First-principles data

Sc2Ni2Ga3 (space group C2/m) was studied in r²SCAN, where its reflectance (450 nm) equals 46 %, its reflectance (550 nm) equals 50 %, its reflectance (633 nm) equals 48 % and its reflectance (650 nm) equals 50 %. LaCrAs₂ (space group R-3m, #166) was studied in r²SCAN, where its reflectance (450 nm) equals 44 %, its reflectance (550 nm) equals 45 %, its reflectance (633 nm) equals 46 % and its reflectance (650 nm) equals 46 %. Pd₃Ge₄ (space group R-3m, #166) was studied in r²SCAN, where its reflectance (450 nm) equals 60 %, its reflectance (550 nm) equals 59 %, its reflectance (633 nm) equals 59 % and its reflectance (650 nm) equals 60 %. Rh₇Ir₃ (space group C2/m, #12) was studied in r²SCAN, where its reflectance (450 nm) equals 78 %, its reflectance (550 nm) equals 81 %, its reflectance (633 nm) equals 81 % and its reflectance (650 nm) equals 81 %. Ca₂Pd₇GaP₃ (space group I-4m2, #119) was studied in r²SCAN, where its reflectance (450 nm) equals 47 %, its reflectance (550 nm) equals 54 %, its reflectance (633 nm) equals 50 % and its reflectance (650 nm) equals 50 %. Within r²SCAN, La3Pd2Sn3 (space group Cmcm) is found to have a reflectance (450 nm) of 44 %, a reflectance (550 nm) of 47 %, a reflectance (633 nm) of 49 % and a reflectance (650 nm) of 49 %. Within r²SCAN, SrNi3Ge2 (space group C2/m) is found to have a reflectance (450 nm) of 42 %, a reflectance (550 nm) of 50 %, a reflectance (633 nm) of 57 % and a reflectance (650 nm) of 58 %. Within r²SCAN, YRh (space group Cmcm, #63) is found to have a reflectance (450 nm) of 57 %, a reflectance (550 nm) of 59 %, a reflectance (633 nm) of 59 % and a reflectance (650 nm) of 59 %. Within r²SCAN, La3PdCu2In3 (space group P-62m) is found to have a reflectance (450 nm) of 52 %, a reflectance (550 nm) of 58 %, a reflectance (633 nm) of 54 % and a reflectance (650 nm) of 54 %. PuZn₂P₂ (space group P-3m1, #164) was studied in r²SCAN, where its reflectance (450 nm) equals 40 %, its reflectance (550 nm) equals 36 %, its reflectance (633 nm) equals 32 % and its reflectance (650 nm) equals 31 %. Within r²SCAN, BaLa4In5 (space group P4/mmm) is found to have a reflectance (450 nm) of 57 %, a reflectance (550 nm) of 62 %, a reflectance (633 nm) of 59 % and a reflectance (650 nm) of 59 %. Mg2Pd8Se (space group Immm) was studied in r²SCAN, where its reflectance (450 nm) equals 52 %, its reflectance (550 nm) equals 57 %, its reflectance (633 nm) equals 56 % and its reflectance (650 nm) equals 57 %. Within r²SCAN, MgFePt₆ (space group P4/mmm, #123) is found to have a reflectance (450 nm) of 63 %, a reflectance (550 nm) of 66 %, a reflectance (633 nm) of 69 % and a reflectance (650 nm) of 69 %. LaYNi₂Si₂ (space group P-3m1, #164) was studied in r²SCAN, where its reflectance (450 nm) equals 41 %, its reflectance (550 nm) equals 48 %, its reflectance (633 nm) equals 59 % and its reflectance (650 nm) equals 61 %. BaCa₂MgAg₄ (space group R-3m, #166) was studied in r²SCAN, where its reflectance (450 nm) equals 75 %, its reflectance (550 nm) equals 78 %, its reflectance (633 nm) equals 69 % and its reflectance (650 nm) equals 68 %. Within r²SCAN, Ca₂Pd₄AlSi₃ (space group P-4m2, #115) is found to have a reflectance (450 nm) of 57 %, a reflectance (550 nm) of 61 %, a reflectance (633 nm) of 67 % and a reflectance (650 nm) of 67 %. Sr₂NiSn₆ (space group Amm2, #38) was studied in r²SCAN, where its reflectance (450 nm) equals 50 %, its reflectance (550 nm) equals 55 %, its reflectance (633 nm) equals 57 % and its reflectance (650 nm) equals 57 %. Within r²SCAN, Ti₅Rh₄Zn (space group P4/mmm, #123) is found to have a reflectance (450 nm) of 44 %, a reflectance (550 nm) of 41 %, a reflectance (633 nm) of 48 % and a reflectance (650 nm) of 50 %. Within r²SCAN+rVV10, La₂GeTe (space group Pmmn, #59) is found to have a reflectance (450 nm) of 35 %, a reflectance (550 nm) of 34 %, a reflectance (633 nm) of 35 % and a reflectance (650 nm) of 35 %. Ni₂TaSn (space group P6₃/mmc, #194) was studied in r²SCAN, where its reflectance (450 nm) equals 50 %, its reflectance (550 nm) equals 53 %, its reflectance (633 nm) equals 47 % and its reflectance (650 nm) equals 46 %. Within r²SCAN, Ni₂SbAs₃ (space group Pm, #6) is found to have a reflectance (450 nm) of 60 %, a reflectance (550 nm) of 60 %, a reflectance (633 nm) of 59 % and a reflectance (650 nm) of 58 %. ScIr₂Al (space group P4/mmm, #123) was studied in r²SCAN, where its reflectance (450 nm) equals 47 %, its reflectance (550 nm) equals 48 %, its reflectance (633 nm) equals 47 % and its reflectance (650 nm) equals 47 %. Within r²SCAN, VMnFe₆ (space group Pm-3, #200) is found to have a reflectance (450 nm) of 56 %, a reflectance (550 nm) of 57 %, a reflectance (633 nm) of 59 % and a reflectance (650 nm) of 59 %. ScMgZr2 (space group P4mm) was studied in r²SCAN, where its reflectance (450 nm) equals 55 %, its reflectance (550 nm) equals 59 %, its reflectance (633 nm) equals 61 % and its reflectance (650 nm) equals 61 %.